Relaxed structures from a DFT study of these cases:
- a top Si atom (originally bonded to 4 O) carrying 4 hfac (the surface has 4 H on its O atoms) on amorphous SiO2 with 1.4 free OH per nm²
- a top Si atom (originally bonded to 4 O) carrying 3 hfac (the surface has 3 H on its O atoms) on amorphous SiO2 with 1.4 free OH per nm²
- the reaction Si(hfac)3* + Hhfac(g) → Si(hfac)4* + H* (on O) at a top Si atom (originally bonded to 4 O) on amorphous SiO2 with 1.4 free OH per nm²
- the reaction Si(hfac)4* + 4 H* (on O) → Si vacancy holding 4 H + Si(hfac)4(g) at a top Si atom (originally bonded to 4 O) on amorphous SiO2 with 1.4 free OH per nm²
- the reaction Si* + 4 Hhfac(g) → Si vacancy holding 4 H + Si(hfac)4(g) at a top Si atom (originally bonded to 4 O) on amorphous SiO2 with 1.4 free OH per nm²

They can include metastable forms and reference structures, such as a clean host or a free molecule. Learned potentials proposed many of the starting structures, and made any amorphous part.

A slab (C20F24H16O66Si29), relaxed in r2SCAN+rVV10 with the first 34 atoms held:
155
Lattice="12.0481 0 0 -0.1842 12.0409 0 0 0 30" pbc="T T F"
H 6.495 8.504 6
H 1.397 2.37 6.221
H 5.891 4.253 6.189
H 11.44 11.547 6.236
O 0.269 11.591 6.618
O 0.771 2.226 6.933
O 8.161 3.645 7.092
H 10.633 4.226 7.212
Si 6.606 3.958 7.436
Si 6.571 8.685 7.449
Si 0.771 0.764 7.654
O 7.192 10.182 7.744
H 2.94 4.14 7.884
Si 9.444 3.98 8.027
O 5.941 2.668 8.148
O 7.549 7.546 8.092
O 5.076 8.57 8.086
O 2.237 0.405 8.21
O 6.488 5.182 8.481
O 9.145 0.083 8.704
O 11.695 0.874 8.784
O 9.067 5.368 8.81
O 3.884 10.753 8.875
O 9.703 2.679 8.951
Si 7.654 6.183 8.968
Si 7.948 10.878 9.001
Si 3.326 0.06 9.346
Si 10.2 1.178 9.301
Si 4.285 9.267 9.312
O 8.806 9.659 9.647
O 2.968 8.441 9.835
O 6.863 11.426 10.101
O 5.329 9.28 10.562
O 2.308 11.819 10.685
Si 2.996 4.278 9.372
O 4.476 1.136 9.646
Si 5.351 2.479 9.618
O 3.044 5.869 9.574
O 4.363 3.684 10.022
O 1.753 3.629 10.209
O 6.71 2.488 10.471
O 7.359 6.412 10.55
Si 2.881 7.053 10.629
O 10.371 1.044 10.896
O 1.445 6.946 11.342
Si 9.143 9.47 11.261
O 9.108 3.191 11.705
Si 1.279 3.327 11.744
O 4.132 7.105 11.67
O 10.617 9.993 11.65
Si 7.097 11.574 11.691
Si 7.653 2.485 11.752
O 11.729 3.127 11.789
O 9.008 7.93 11.798
Si 5.042 8.433 11.938
O 8.06 0.923 12.04
Si 10.413 2.23 12.007
Si 7.682 6.989 12.028
O 8.027 10.322 12.079
Si 2.001 0.291 12.154
O 1.992 1.934 12.224
O 6.453 7.938 12.537
O 0.332 11.779 12.495
H 10.813 6.764 12.629
O 5.786 11.738 12.625
O 1.574 4.674 12.656
Si 0.972 6.208 12.703
O 11.405 6.012 12.756
O 6.761 3.082 12.924
O 4.25 9.384 12.945
Si 11.262 10.694 12.986
O 7.87 5.881 13.189
O 2.868 11.719 13.231
O 10.37 1.62 13.495
O 0.017 9.504 13.776
O 1.449 7.212 13.9
O 10.052 11.301 13.87
H 11.002 4.693 14.041
Si 3.603 10.463 13.952
Si 6.008 12.029 14.249
Si 9.277 0.594 14.337
Si 7.003 2.718 14.489
O 7.607 11.737 14.495
H 10.558 3.314 14.594
Si 1.152 8.671 14.589
H 6.298 7.498 14.704
O 5.909 1.518 14.766
O 8.446 2.063 14.77
Si 7.519 5.651 14.807
O 2.482 9.606 14.758
O 10.867 4.195 14.868
O 4.832 11.067 14.867
F 1.385 2.725 14.967
O 6.883 4.172 15.175
F 2.247 4.696 15.309
O 6.406 6.73 15.271
H 9.602 5.205 15.463
O 8.875 5.837 15.658
C 1.816 3.581 15.885
O 9.772 0.437 16.087
O 0.633 8.261 16.073
F 8.884 9.882 16.202
F 2.861 3.013 16.52
H 0.464 8.971 16.696
H 0.898 6.03 16.805
C 8.9 0.113 16.939
C 0.741 3.883 16.93
F 6.956 10.531 16.972
C 8.281 10.671 17.063
C 0.475 5.181 17.326
O 0.239 2.82 17.44
F 4.944 1.167 17.482
C 8.264 0.988 17.829
O 9.846 2.747 17.883
F 3.974 11.233 17.907
F 6.632 3.44 18.047
F 10.459 7.347 18.013
F 11.534 10.457 18.012
C 8.683 2.266 18.118
O 1.919 0.488 18.343
H 7.345 0.644 18.288
F 8.633 10.279 18.316
C 4.294 0.416 18.386
C 11.679 5.373 18.404
O 11.313 0.906 18.701
C 2.918 1.05 18.728
C 7.677 3.19 18.839
Si 11.311 2.704 18.883
C 11.322 6.793 18.863
F 0.378 7.557 18.904
O 11.151 4.451 19.107
F 8.234 4.338 19.194
C 11.538 10.678 19.325
F 5.084 0.352 19.487
C 2.99 2.272 19.508
C 11.278 0.073 19.652
H 3.97 2.66 19.75
F 0.719 10.472 19.805
O 0.651 2.611 19.908
F 7.21 2.578 19.947
F 10.724 9.797 19.918
C 1.92 2.927 20.011
F 10.78 6.778 20.077
O 10.311 2.574 20.372
F 1.611 5.245 20.39
C 2.133 4.125 20.932
C 10.862 0.352 20.951
C 10.351 1.608 21.205
F 3.42 4.365 21.186
H 10.663 11.623 21.704
F 1.507 3.921 22.1
F 8.552 2.488 22.448
C 9.768 1.963 22.573
F 10.563 2.863 23.163
F 9.691 0.887 23.363

A slab (C20F24H16O66Si29), relaxed in r2SCAN+rVV10 with the first 34 atoms held:
155
Lattice="12.0481 0 0 -0.1842 12.0409 0 0 0 30" pbc="T T F"
H 6.495 8.504 6
H 1.397 2.37 6.221
H 5.891 4.253 6.189
H 11.44 11.547 6.236
O 0.269 11.591 6.618
O 0.771 2.226 6.933
O 8.161 3.645 7.092
H 10.633 4.226 7.212
Si 6.606 3.958 7.436
Si 6.571 8.685 7.449
Si 0.771 0.764 7.654
O 7.192 10.182 7.744
H 2.94 4.14 7.884
Si 9.444 3.98 8.027
O 5.941 2.668 8.148
O 7.549 7.546 8.092
O 5.076 8.57 8.086
O 2.237 0.405 8.21
O 6.488 5.182 8.481
O 9.145 0.083 8.704
O 11.695 0.874 8.784
O 9.067 5.368 8.81
O 3.884 10.753 8.875
O 9.703 2.679 8.951
Si 7.654 6.183 8.968
Si 7.948 10.878 9.001
Si 3.326 0.06 9.346
Si 10.2 1.178 9.301
Si 4.285 9.267 9.312
O 8.806 9.659 9.647
O 2.968 8.441 9.835
O 6.863 11.426 10.101
O 5.329 9.28 10.562
O 2.308 11.819 10.685
Si 2.998 4.277 9.372
O 4.477 1.136 9.646
Si 5.352 2.478 9.618
O 3.049 5.868 9.57
O 4.366 3.683 10.022
O 1.756 3.629 10.213
O 6.711 2.483 10.474
O 7.357 6.413 10.549
Si 2.885 7.051 10.625
O 10.368 1.044 10.896
O 1.449 6.943 11.336
Si 9.14 9.467 11.259
O 10.617 9.988 11.635
O 9.105 3.186 11.714
Si 1.279 3.328 11.747
O 4.135 7.102 11.667
Si 7.094 11.57 11.692
Si 7.651 2.478 11.758
O 11.728 3.127 11.785
O 9.007 7.927 11.799
Si 5.042 8.431 11.938
O 8.061 0.916 12.046
Si 10.414 2.228 12.009
Si 7.68 6.986 12.027
O 8.022 10.315 12.077
Si 2 0.292 12.153
O 1.989 1.935 12.232
O 6.452 7.933 12.541
O 0.328 11.783 12.483
H 10.813 6.775 12.606
O 5.783 11.739 12.627
O 1.568 4.675 12.658
O 11.403 6.021 12.734
Si 0.971 6.211 12.698
O 6.753 3.069 12.93
O 4.247 9.381 12.943
Si 11.259 10.697 12.968
O 7.869 5.871 13.182
O 2.863 11.714 13.229
O 10.38 1.62 13.499
O 0.012 9.513 13.766
O 10.04 11.297 13.841
O 1.444 7.221 13.891
H 11.027 4.703 13.978
Si 3.597 10.459 13.952
Si 9.28 0.586 14.332
Si 6.004 12.02 14.254
Si 7.004 2.706 14.493
O 7.602 11.721 14.499
H 10.669 3.303 14.556
Si 1.14 8.677 14.581
H 6.327 7.484 14.727
O 5.911 1.508 14.785
O 8.448 2.047 14.763
O 10.936 4.203 14.811
Si 7.554 5.638 14.805
O 2.475 9.602 14.756
O 4.828 11.057 14.867
F 1.569 2.778 15.117
O 6.915 4.16 15.186
F 2.173 4.858 15.325
O 6.46 6.723 15.298
H 9.651 5.18 15.416
O 8.931 5.814 15.624
C 1.811 3.757 15.976
O 9.765 0.367 16.074
O 0.6 8.278 16.061
F 8.976 9.806 16.219
H 0.29 8.992 16.623
F 2.845 3.394 16.76
C 8.844 0.039 16.878
C 0.623 4.033 16.898
F 7 10.359 16.935
H 0.956 6.16 16.979
C 8.311 10.581 17.047
O -0.019 2.989 17.255
C 0.413 5.316 17.379
C 8.1 0.927 17.66
O 9.613 2.745 17.696
F 4.438 0.031 17.828
F 6.197 2.976 17.843
C 8.451 2.244 17.872
F 11.451 10.579 17.939
O 2.006 1.073 18.036
F 10.312 7.528 17.958
H 7.154 0.579 18.06
F 7.714 4.452 18.321
C 11.475 5.504 18.323
F 8.66 10.247 18.319
C 7.369 3.184 18.447
O 11.273 1.062 18.596
Si 11.066 2.846 18.697
C 11.133 6.917 18.811
O 10.782 4.581 18.871
F 0.209 7.648 18.911
C 2.67 1.079 19.046
C 4.016 0.301 19.055
C 11.515 10.862 19.241
C 11.124 0.215 19.531
F 0.751 10.822 19.62
F 4.99 0.993 19.688
O 0.419 3.003 19.689
F 3.675 11.182 19.722
F 7.2 2.913 19.761
F 10.857 9.927 19.927
F 10.554 6.879 20.009
O 10.015 2.691 20.165
C 2.341 1.707 20.314
C 1.307 2.553 20.53
C 10.509 0.456 20.748
C 9.936 1.701 20.953
H 3.008 1.531 21.146
H 10.219 11.713 21.481
F 1.209 4.548 21.775
C 1.149 3.216 21.895
F 7.881 1.312 22.013
C 9.062 1.921 22.195
F 11.986 2.919 22.422
F 8.853 3.206 22.425
F 2.072 2.834 22.779
F 9.645 1.373 23.268

A slab (C20F24H16O66Si29), relaxed in r2SCAN+rVV10 with the first 34 atoms held:
155
Lattice="12.0481 0 0 -0.1842 12.0409 0 0 0 30" pbc="T T F"
H 6.495 8.504 6
H 1.397 2.37 6.221
H 5.891 4.253 6.189
H 11.44 11.547 6.236
O 0.269 11.591 6.618
O 0.771 2.226 6.933
O 8.161 3.645 7.092
H 10.633 4.226 7.212
Si 6.606 3.958 7.436
Si 6.571 8.685 7.449
Si 0.771 0.764 7.654
O 7.192 10.182 7.744
H 2.94 4.14 7.884
Si 9.444 3.98 8.027
O 5.941 2.668 8.148
O 7.549 7.546 8.092
O 5.076 8.57 8.086
O 2.237 0.405 8.21
O 6.488 5.182 8.481
O 9.145 0.083 8.704
O 11.695 0.874 8.784
O 9.067 5.368 8.81
O 3.884 10.753 8.875
O 9.703 2.679 8.951
Si 7.654 6.183 8.968
Si 7.948 10.878 9.001
Si 3.326 0.06 9.346
Si 10.2 1.178 9.301
Si 4.285 9.267 9.312
O 8.806 9.659 9.647
O 2.968 8.441 9.835
O 6.863 11.426 10.101
O 5.329 9.28 10.562
O 2.308 11.819 10.685
Si 2.988 4.28 9.37
O 4.479 1.138 9.65
Si 5.348 2.487 9.621
O 3.033 5.87 9.572
O 4.359 3.691 10.018
O 1.754 3.612 10.205
O 6.692 2.525 10.506
O 7.344 6.403 10.547
Si 2.85 7.052 10.629
O 10.384 1.051 10.895
O 1.41 6.922 11.329
Si 9.147 9.475 11.257
O 10.625 10.003 11.624
O 9.132 3.192 11.714
O 4.101 7.112 11.676
Si 7.103 11.582 11.689
Si 7.673 2.494 11.76
O 11.761 3.124 11.825
Si 1.315 3.331 11.756
O 8.975 7.952 11.785
Si 5.028 8.427 11.935
O 8.067 0.93 12.028
Si 10.438 2.229 12.013
Si 7.683 6.998 12.008
O 8.037 10.337 12.08
Si 2.015 0.295 12.155
O 2.024 1.935 12.239
O 6.428 7.904 12.547
O 0.336 11.801 12.481
O 1.663 4.67 12.65
O 5.8 11.754 12.638
Si 1.002 6.196 12.726
O 11.456 6.068 12.9
O 6.832 3.075 12.983
O 4.264 9.388 12.956
Si 11.288 10.689 12.952
O 7.878 5.871 13.163
O 2.873 11.71 13.235
H 11.182 5.267 13.391
O 10.382 1.589 13.494
O 0.07 9.522 13.736
O 1.579 7.249 13.853
O 10.079 11.266 13.862
Si 3.615 10.465 13.964
Si 6.035 12.02 14.261
Si 9.316 0.544 14.355
Si 7.086 2.684 14.535
H 10.807 3.154 14.518
Si 1.187 8.671 14.546
O 7.633 11.71 14.496
H 6.227 7.381 14.622
O 5.969 1.508 14.817
O 11.06 4.064 14.755
Si 7.565 5.627 14.76
O 2.504 9.614 14.792
O 8.513 2.013 14.85
O 4.848 11.072 14.878
F 1.807 3.032 15.053
O 7.021 4.154 15.23
H 10.265 4.457 15.161
O 6.517 6.741 15.281
F 2.304 5.125 15.384
H 9.5 6.546 15.381
O 9.003 5.739 15.555
C 1.964 3.982 15.961
O 0.568 8.251 16
O 9.822 0.273 16.097
F 8.952 9.741 16.267
H 0.055 8.926 16.451
F 2.97 3.613 16.784
C 0.734 4.136 16.853
H 0.662 6.294 16.88
F 7.001 10.402 16.957
C 8.76 12.019 16.955
C 8.319 10.542 17.107
O 0.291 3.007 17.245
C 0.304 5.368 17.317
F 1.195 11.067 17.592
O 9.924 2.606 17.686
C 8.303 0.896 17.792
C 8.742 2.194 17.948
F 10.188 7.334 17.871
F 11.349 10.113 18.004
F 6.517 2.988 18.122
F 8.108 4.461 18.183
H 7.369 0.602 18.256
O 11.778 0.976 18.288
C 11.433 5.39 18.347
F 8.618 10.157 18.371
C 7.763 3.231 18.538
C 0.328 10.821 18.552
Si 11.397 2.69 18.666
C 10.897 6.737 18.84
O 10.984 4.377 18.988
C 11.954 0.059 19.138
F 11.918 7.545 19.157
F 0.883 10.069 19.494
O 0.81 2.778 19.602
O 2.408 0.476 19.685
F 7.77 3.156 19.88
F 10.121 6.596 19.907
O 10.472 2.214 20.109
C 11.462 0.085 20.445
C 2.984 1.145 20.522
F 4.538 11.552 20.458
F 1.179 5.406 20.567
F 5.322 1.582 20.66
C 1.463 3.066 20.682
C 10.673 1.152 20.806
C 4.385 0.674 20.996
H 11.419 11.287 21.106
C 2.519 2.354 21.154
C 1.044 4.352 21.392
F 8.559 1.002 21.796
F 11.805 4.286 21.76
H 3.065 2.738 22.002
C 9.857 1.128 22.097
F 4.408 0.548 22.337
F 1.773 4.593 22.484
F 10.023 2.256 22.786
F 10.211 0.099 22.874

A slab (C20F24H16O66Si29), relaxed in r2SCAN+rVV10 with the first 34 atoms held:
155
Lattice="12.0481 0 0 -0.1842 12.0409 0 0 0 30" pbc="T T F"
H 6.495 8.504 6
H 1.397 2.37 6.221
H 5.891 4.253 6.189
H 11.44 11.547 6.236
O 0.269 11.591 6.618
O 0.771 2.226 6.933
O 8.161 3.645 7.092
H 10.633 4.226 7.212
Si 6.606 3.958 7.436
Si 6.571 8.685 7.449
Si 0.771 0.764 7.654
O 7.192 10.182 7.744
H 2.94 4.14 7.884
Si 9.444 3.98 8.027
O 5.941 2.668 8.148
O 7.549 7.546 8.092
O 5.076 8.57 8.086
O 2.237 0.405 8.21
O 6.488 5.182 8.481
O 9.145 0.083 8.704
O 11.695 0.874 8.784
O 9.067 5.368 8.81
O 3.884 10.753 8.875
O 9.703 2.679 8.951
Si 7.654 6.183 8.968
Si 7.948 10.878 9.001
Si 3.326 0.06 9.346
Si 10.2 1.178 9.301
Si 4.285 9.267 9.312
O 8.806 9.659 9.647
O 2.968 8.441 9.835
O 6.863 11.426 10.101
O 5.329 9.28 10.562
O 2.308 11.819 10.685
Si 3.051 4.296 9.371
O 3.126 5.888 9.54
O 4.469 1.136 9.634
Si 5.365 2.454 9.621
O 4.417 3.686 10.029
O 1.814 3.687 10.235
O 6.7 2.319 10.521
O 7.362 6.402 10.549
Si 2.907 7.044 10.619
O 10.343 1.059 10.884
O 1.468 6.883 11.315
Si 9.119 9.447 11.263
O 9.068 3.2 11.613
O 11.731 3.191 11.657
Si 1.286 3.358 11.742
O 4.145 7.096 11.668
O 10.563 10.031 11.667
Si 7.048 11.525 11.701
Si 7.657 2.458 11.781
O 9.014 7.904 11.794
Si 10.427 2.311 11.926
Si 5.039 8.43 11.947
Si 7.659 6.986 12.033
Si 1.964 0.297 12.141
O 7.985 10.285 12.075
O 8.117 0.856 12.197
O 1.957 1.94 12.199
H 10.819 6.796 12.386
O 6.475 7.987 12.496
O 0.276 11.82 12.457
O 5.727 11.777 12.589
O 1.54 4.665 12.721
O 11.37 6.064 12.696
Si 0.943 6.206 12.692
O 4.2 9.387 12.913
O 6.792 3.018 12.98
Si 11.22 10.748 12.988
O 7.78 5.86 13.191
O 2.794 11.693 13.232
O 10.321 1.661 13.367
O -0.027 9.571 13.773
Si 9.082 0.616 13.905
O 1.395 7.238 13.873
Si 3.533 10.43 13.941
O 9.989 11.373 13.878
Si 5.954 11.987 14.245
O 7.547 11.658 14.408
Si 7.031 2.643 14.555
H 10.828 5.907 14.608
O 5.633 6.289 14.639
Si 1.069 8.682 14.587
Si 7.131 5.663 14.719
O 5.896 1.473 14.806
O 8.459 1.917 14.778
O 2.428 9.574 14.766
O 4.762 11.049 14.846
F 2.305 2.042 14.942
O 6.958 4.091 15.236
H 4.988 5.957 15.265
F 9.475 8.955 15.405
O 10.673 5.998 15.56
F 0.863 0.589 15.655
H 9.025 6.286 15.766
O 8.046 6.429 15.78
H 11.254 6.726 15.836
C 1.42 1.792 15.915
F 0.458 2.71 15.853
O 0.443 8.273 16.023
H 3.871 0.994 16.476
H -0.024 8.987 16.498
C 9.134 9.361 16.632
F 7.816 9.543 16.678
C 9.949 10.623 17.029
H 8.153 11.822 17.041
O 11.16 10.456 17.151
C 2.108 1.794 17.28
C 9.209 11.83 17.261
C 3.383 1.359 17.371
F 9.552 3.245 17.411
F 5.828 0.015 17.518
F 7.793 1.98 17.51
F 9.457 8.382 17.499
C 9.934 0.941 17.752
O 11.188 1.108 18.036
C 9.032 2.164 17.986
F 2.023 9.986 17.954
O 1.372 2.243 18.27
F 11.66 5.859 18.431
C 4.108 1.312 18.624
C 5.253 0.265 18.708
F 0.699 8.579 18.944
C 1.376 9.721 19.079
F 4.549 11.148 19.156
O 0.883 12.016 19.158
Si 0.218 1.549 19.309
F 8.912 2.396 19.305
O 11.529 3.142 19.522
C 0.443 10.871 19.469
F 6.204 0.646 19.556
O 3.884 1.962 19.624
C 11.369 5.479 19.677
F 10.055 5.315 19.782
C 0.058 4.177 19.996
F 2.275 9.558 20.065
C 11.341 10.62 20.21
H 11.035 9.608 20.422
O 11.087 0.888 20.493
F 11.743 6.459 20.515
C 1.219 4.175 20.742
C 10.633 11.697 20.699
O 1.285 1.818 20.752
F 8.325 11.99 21.002
C 1.725 2.94 21.138
H 1.641 5.092 21.12
C 9.412 11.496 21.597
F 9.203 10.202 21.856
F 3.763 3.765 21.997
C 2.785 2.893 22.244
F 3.293 1.684 22.403
F 9.774 0.095 22.757
F 2.193 3.257 23.403

A slab (C20F24H16O66Si29), relaxed in r2SCAN+rVV10 with the first 34 atoms held:
155
Lattice="12.0481 0 0 -0.1842 12.0409 0 0 0 30" pbc="T T F"
H 6.495 8.504 6
H 1.397 2.37 6.221
H 5.891 4.253 6.189
H 11.44 11.547 6.236
O 0.269 11.591 6.618
O 0.771 2.226 6.933
O 8.161 3.645 7.092
H 10.633 4.226 7.212
Si 6.606 3.958 7.436
Si 6.571 8.685 7.449
Si 0.771 0.764 7.654
O 7.192 10.182 7.744
H 2.94 4.14 7.884
Si 9.444 3.98 8.027
O 5.941 2.668 8.148
O 7.549 7.546 8.092
O 5.076 8.57 8.086
O 2.237 0.405 8.21
O 6.488 5.182 8.481
O 9.145 0.083 8.704
O 11.695 0.874 8.784
O 9.067 5.368 8.81
O 3.884 10.753 8.875
O 9.703 2.679 8.951
Si 7.654 6.183 8.968
Si 7.948 10.878 9.001
Si 3.326 0.06 9.346
Si 10.2 1.178 9.301
Si 4.285 9.267 9.312
O 8.806 9.659 9.647
O 2.968 8.441 9.835
O 6.863 11.426 10.101
O 5.329 9.28 10.562
O 2.308 11.819 10.685
Si 3.009 4.281 9.377
O 4.477 1.136 9.647
Si 5.357 2.475 9.619
O 3.078 5.874 9.552
O 4.376 3.683 10.026
O 1.778 3.654 10.251
O 6.716 2.473 10.473
O 7.362 6.409 10.55
Si 2.901 7.045 10.62
O 10.368 1.043 10.895
O 1.472 6.904 11.333
Si 9.144 9.468 11.258
O 10.619 9.994 11.632
O 9.109 3.186 11.712
O 4.152 7.097 11.66
Si 7.095 11.569 11.693
Si 7.656 2.477 11.758
O 11.734 3.123 11.778
Si 1.284 3.33 11.776
O 9.018 7.925 11.793
Si 5.055 8.426 11.937
Si 10.419 2.228 12.007
Si 7.694 6.982 12.026
O 8.064 0.914 12.052
O 8.022 10.312 12.077
Si 2.002 0.286 12.154
O 1.991 1.933 12.264
H 10.824 6.806 12.536
O 6.467 7.933 12.536
O 0.329 11.784 12.49
O 5.784 11.742 12.627
O 1.555 4.662 12.724
O 11.396 6.043 12.691
Si 0.966 6.208 12.703
O 6.755 3.072 12.928
O 4.273 9.363 12.961
Si 11.26 10.694 12.973
O 7.879 5.87 13.184
O 2.883 11.692 13.196
O 10.378 1.614 13.492
O 0.01 9.509 13.761
O 10.033 11.294 13.836
H 10.908 4.724 13.919
O 1.443 7.216 13.892
Si 3.601 10.447 13.947
Si 9.278 0.585 14.316
Si 6.002 12.026 14.254
Si 7.009 2.716 14.491
O 7.598 11.729 14.506
H 10.497 3.375 14.567
Si 1.126 8.681 14.599
F 3.808 5.445 14.719
H 6.303 7.489 14.682
O 2.468 9.608 14.744
O 5.909 1.519 14.786
O 8.45 2.052 14.76
O 10.831 4.261 14.772
Si 7.542 5.657 14.807
O 4.823 11.067 14.869
O 6.912 4.169 15.186
O 6.416 6.73 15.261
H 9.641 5.267 15.45
F 2.655 1.008 15.552
H 3.02 3.202 15.603
F 0.548 0.523 15.69
O 8.888 5.871 15.656
C 3.4 5.705 15.961
O 9.78 0.394 16.058
C 2.124 3.576 16.08
F 3.326 7.019 16.138
O 0.557 8.382 16.076
F 8.954 9.836 16.219
C 1.554 1.175 16.279
C 2.052 5.001 16.277
H 0.762 7.497 16.409
C 1.215 2.653 16.479
O 1.127 5.654 16.736
F 4.316 5.215 16.824
C 8.896 0.072 16.897
O 0.057 2.891 17.03
F 7.017 10.432 17.003
C 8.338 10.621 17.068
F 1.779 0.594 17.479
C 8.209 0.975 17.719
O 9.737 2.788 17.672
F 11.497 10.465 17.819
C 8.582 2.287 17.902
F 6.337 3.055 17.979
F 10.809 7.05 18.066
H 7.275 0.644 18.158
F 8.722 10.279 18.331
O 11.317 0.935 18.437
F 7.899 4.505 18.388
Si 11.264 2.733 18.484
C 7.543 3.243 18.522
O 11.143 4.5 18.698
C 0.015 5.297 19.037
F 0.639 7.581 19.015
C 11.628 6.766 19.054
C 11.659 10.759 19.091
F 3.525 2.379 19.259
C 11.332 0.129 19.416
O 0.748 2.631 19.408
F 0.916 10.71 19.4
C 1.279 4.932 19.508
C 1.558 3.597 19.659
H 2.014 5.685 19.738
F 7.437 2.962 19.843
F 11.027 9.851 19.849
O 10.403 2.658 20.098
C 2.907 3.114 20.186
F 10.989 6.972 20.226
F 3.699 4.134 20.519
C 10.955 0.444 20.715
C 10.473 1.716 20.954
F 2.721 2.35 21.272
H 10.795 11.741 21.494
C 9.987 2.123 22.346
F 8.756 2.623 22.297
F 10.809 3.065 22.832
F 9.994 1.086 23.19

A slab (C20F24H16O66Si29), relaxed in r2SCAN+rVV10 with the first 34 atoms held:
155
Lattice="12.0481 0 0 -0.1842 12.0409 0 0 0 30" pbc="T T F"
H 6.495 8.504 6
H 1.397 2.37 6.221
H 5.891 4.253 6.189
H 11.44 11.547 6.236
O 0.269 11.591 6.618
O 0.771 2.226 6.933
O 8.161 3.645 7.092
H 10.633 4.226 7.212
Si 6.606 3.958 7.436
Si 6.571 8.685 7.449
Si 0.771 0.764 7.654
O 7.192 10.182 7.744
H 2.94 4.14 7.884
Si 9.444 3.98 8.027
O 5.941 2.668 8.148
O 7.549 7.546 8.092
O 5.076 8.57 8.086
O 2.237 0.405 8.21
O 6.488 5.182 8.481
O 9.145 0.083 8.704
O 11.695 0.874 8.784
O 9.067 5.368 8.81
O 3.884 10.753 8.875
O 9.703 2.679 8.951
Si 7.654 6.183 8.968
Si 7.948 10.878 9.001
Si 3.326 0.06 9.346
Si 10.2 1.178 9.301
Si 4.285 9.267 9.312
O 8.806 9.659 9.647
O 2.968 8.441 9.835
O 6.863 11.426 10.101
O 5.329 9.28 10.562
O 2.308 11.819 10.685
Si 3.039 4.293 9.374
O 4.468 1.138 9.637
Si 5.361 2.46 9.621
O 3.083 5.882 9.569
O 4.413 3.693 10.027
O 1.809 3.645 10.225
O 6.695 2.329 10.529
O 7.343 6.403 10.542
Si 2.865 7.053 10.636
O 10.363 1.059 10.884
O 1.426 6.905 11.333
Si 9.12 9.458 11.258
O 9.088 3.19 11.613
O 10.558 10.067 11.649
O 11.751 3.19 11.717
O 4.107 7.106 11.685
Si 7.048 11.531 11.699
Si 7.672 2.452 11.775
Si 1.315 3.356 11.753
O 8.982 7.938 11.772
Si 10.445 2.3 11.931
Si 5.038 8.42 11.944
Si 7.683 6.987 12.017
Si 1.977 0.299 12.146
O 7.979 10.29 12.079
O 8.128 0.855 12.193
O 1.982 1.939 12.223
O 6.439 7.903 12.531
O 0.283 11.833 12.462
O 5.733 11.798 12.592
O 1.611 4.675 12.697
O 11.382 6.096 12.72
Si 0.933 6.199 12.714
O 4.233 9.399 12.918
O 6.833 3.02 12.991
Si 11.238 10.742 12.969
O 7.906 5.842 13.125
O 2.8 11.688 13.239
H 10.899 5.5 13.317
O 10.323 1.645 13.376
O -0.003 9.566 13.742
Si 9.1 0.583 13.923
O 1.442 7.233 13.885
Si 3.553 10.435 13.945
O 10.004 11.339 13.895
Si 5.967 11.992 14.248
F 4.205 3.819 14.307
O 7.561 11.647 14.401
O 9.706 4.59 14.487
Si 7.065 2.638 14.561
Si 8.221 5.284 14.637
Si 1.081 8.683 14.566
H 9.791 3.643 14.666
O 5.936 1.48 14.812
O 8.491 1.895 14.813
O 2.456 9.557 14.764
O 4.779 11.06 14.849
F 2.285 2.984 14.852
H 9.337 9.562 15.149
O 7.167 4.121 15.209
C 3.352 3.621 15.321
H 4.748 5.838 15.348
F 0.88 0.59 15.554
H 8.616 7.311 15.631
F 5.572 8.207 15.553
O 9.477 8.744 15.641
O 8.156 6.442 15.726
H 10.428 8.691 15.822
C 3.849 5.975 15.934
C 2.979 4.934 16.014
O 0.349 8.436 15.992
F 3.956 2.815 16.216
O 1.858 4.926 16.681
C 3.696 7.207 16.655
H 0.861 7.965 16.663
C 4.982 8.066 16.748
C 1.21 0.268 16.8
O 10.64 1.685 16.843
F 2.335 12.011 16.827
F 8.631 0.015 17.212
F 4.73 9.268 17.248
F 0.338 11.229 17.166
O 1.375 2.552 17.344
O 2.708 7.599 17.261
C 9.674 2.155 17.416
O 11.669 4.332 17.498
F 7.309 1.7 17.565
F 5.846 7.439 17.572
C 8.528 1.189 17.817
C 0.972 1.434 17.772
F 10.61 6.816 17.79
C 9.479 3.506 17.873
C 10.442 4.462 17.917
Si 1.218 4.171 18.085
H 8.496 3.776 18.233
F 5.7 4.112 18.226
C 10.085 5.827 18.516
F 8.77 6.014 18.611
O 2.891 3.881 18.709
O 1.12 5.76 18.915
C 0.438 1.201 19.039
F 8.605 0.981 19.152
F 0.713 8.362 19.194
H 0.107 0.216 19.324
C 3.683 4.716 19.265
C 5.111 4.187 19.424
C 2.043 6.422 19.471
O 0.615 3.488 19.631
C 3.344 5.983 19.691
F 10.59 5.917 19.767
C 0.28 2.277 19.881
F 5.096 2.967 19.965
C 1.588 7.784 20.007
H 4.075 6.63 20.147
F 5.844 4.988 20.202
F 2.621 8.606 20.194
F 0.992 7.583 21.196
C 11.691 2.122 21.26
F 10.559 2.831 21.316
F 11.406 0.847 21.531
F 0.473 2.58 22.203
